First-principles data

gas-phase dissociation SnH3(SiMe3) → SnH3 + SiMe3
functional: CCSD(T)//ωB97X-D3(BJ)
remark: not checked against measurements
bond dissociation energy (BDE) at 0 K: 2.97 eV

α-cristobalite SiO2 cut along the (101) plane and hydroxylated to 4.9 Q³ Si–OH groups per nm², etch step (*O)SiF3 + SF4(g) → *OSF3 + SiF4(g) (SF4 breaking the last Si-O back bond; once the site has reacted with 2 HF), 1.63 nm² surface cell
functional: RPBE//r2SCAN+rVV10
remark: not checked against measurements; a better way to the gas may need less
E_des of the gaseous product: -0.25 eV